First-principles data

Al2 In1 N6 Sc2 Y1 (space group #5); WC (remark: doubtful: it includes the strain energy of another functional's geometry); energy of mixing from YScAlN3 and InScAlN3 in the Imm2 structure -11.84 meV/atom